Calculations on La$_{2}$NiZn in Fm-3m (in the unit cell of Y$_{2}$NiZn) with BLYP yield a calculated energy band gap of 0.00 eV.